Calculated properties

| compound | space group | case | theory | result |
|---|---|---|---|---|
| Cu2Ta4O11 | C2/c | (11-1) surface | DFT-r2SCAN | E_surf 1.15 J/m^2 |
| Zn8Ni4Li | I4/mmm | - | r²SCAN, Reuss's bound at 300 K | r2SCAN Reuss-averaged bulk modulus at 300 K 99.9 GPa |
| Zn2IrSc3(11-20) surface | P-3m1 | - | DFT-r2SCAN | vacuum work function 3.86 eV |
| chalcopyrite MgSiP2 | I-42d | - | an optimally tuned hybrid (PBE-based) | calculated optimally tuned hybrid-functional separation between the lowest direct gap and the fundamental gap 0.00 eV; tuned short-range Fock exchange fraction α 25.5 %; quadratic spread of the Wannier function used to tune the functional 2.87 Å² |
| YRu3B2 | P6/mmm | (11-21) surface | DFT-PBEsol | vacuum work function 4.21 eV |
| B20 RuGe | - | - | G₀W₀@r²SCAN | G0W0 Fermi surface complexity factor for holes 2.4; G0W0 hole effective mass along the lightest direction 2.35 m_e; mh* (G0W0, heaviest direction) 2.35 m_e; assured G₀W₀ valence-band complexity factor 2.4; assured valence-band density of states effective mass in the G0W0 approximation 4.25 m_e |
| τ-Co21Nb2B6 | - | - | revTPSS | ρ 8.86 g/cc; total density of states (TDOS) at EF 0.80 per eV per atom |
| IrSrBa2 | Cmcm | - | r²SCAN+rVV10 | heat of formation -0.14 eV atom⁻¹ |